Computed values

* Ga-site-doped GaAs (F-43m) with 3.4×10²⁰ Y atoms per cm³ (1.56% of that sublattice), neutral dopants on a regular lattice, r2SCAN cell of the dopant-free crystal, SOC off: LAK on r2SCAN geometries (remark: not checked against measurements) VBM shift upon doping, with host-core alignment -0.027 eV, VBM spectral weight 99 %, atom-projected weight of Y at the valence band edge EV 1.6 %, change in CBM energy due to doping, with the host atom cores as reference 0.011 eV, retained spectral weight at the conduction band minimum (CBM) 95 %, Y share of the CB edge 0.1 %
* Ti grain boundary diffusion along the Σ9 (221)[1-10] symmetric tilt boundary in fcc Al: DFT (r2SCAN) (remark: this method missed its lab check) ΔE for moving the solute from its most stable bulk Al site to the segregation site (negative = downhill) 0.00 eV